Calculated properties

Ru in P63/mmc, Cu-Cu pair (Cu on Ru's site), 96-site supercell, 3.78 Å apart, on lattice sites 3.79 Å apart, sharing 4 host neighbours
functional: DFT (r2SCAN)
excess relaxation volume of the pair over the two separated defects combined: -0.1 Å³
maximum host-atom displacement: 0.02 Å
Cu Bader charge: 0.05 e
closest Cu-Ru contact: 2.64 Å
displacement of Cu from the ideal lattice site: 0.00 Å

Rh in #225, substitutional Ti-Ti pair on Rh sites, 108-site cell, d_pair = 3.78 Å, site-to-site distance 3.81 Å, 4 host neighbors in common
functional: DFT (r2SCAN)
excess relaxation volume of the pair over the two separated defects combined: -0.2 Å³
maximum host-atom displacement: 0.03 Å
Ti Bader charge: 1.53 e
closest Ti-Rh contact: 2.68 Å
displacement of Ti from the ideal lattice site: 0.01 Å

NiSi in Pnma, Al-Al pair (Al on Si's site), MnP type structure, 96-site supercell, 2.72 Å apart, on lattice sites 2.65 Å apart, sharing 2 host neighbours
functional: DFT (r2SCAN)
excess relaxation volume of the pair over the two separated defects combined: 0.2 Å³
maximum host-atom displacement: 0.13 Å
Al Bader charge: 1.87 e
closest Al-Ni contact: 2.37 Å
displacement of Al from the ideal lattice site: 0.09 Å